Calculated properties

With r2SCAN shifted to the HSE06 gap, we obtain for wurtzite boron monophosphide a long-wavelength refractive index of 2.83, an optical dielectric constant of 8.01, a refractive index n (λ = 589 nm) of 2.95, a zero-frequency electronic birefringence Δn(0) of 0.066, a birefringence at a wavelength of 589 nm of 0.083 and a direct absorption onset at α = 1 μm⁻¹ of 3.84 eV. In experiments on BP (F-43m), the refractive index is 3.34 (at 458 nm, 298 K, Brewster angle). In experiments on BP (zinc-blende, F-43m), the electronic permittivity is 8.2. Calculations on LaTaN3 in P21/c with r2SCAN shifted to the HSE06 gap yield a long-wavelength refractive index of 3.00, an optical dielectric constant of 8.99, a refractive index n (λ = 589 nm) of 3.51, a zero-frequency electronic birefringence Δn(0) of 0.190, a birefringence at a wavelength of 589 nm of 0.470 and a direct absorption onset at α = 1 μm⁻¹ of 1.83 eV.